First-principles data

platinum germanide PtGe₂ (space group Pnnm), (110) facet, 8.5 Å thick / HSE06 hybrid DFT / vacuum work function: 4.30 eV
TiPd2Sn, (110) film, about 9 Å thick, with Pt for the outermost Pd / HSE06 hybrid DFT / vacuum work function: 4.41 eV
intermetallic Ti₂TaMo₃ (space group P4mm), (110) facet, 4.4 Å thick / r2SCAN meta-GGA / vacuum work function: 4.51 eV
intermetallic MgInAl (space group P4/nmm), (100) facet, 9.3 Å thick / DFT (PBEsol) / vacuum work function: 3.94 eV